First-principles data

| Formula | Space group | Functional | Formation energy [eV/atom] |
|---|---|---|---|
| CsH5KN | Cm | SCAN | -0.29 |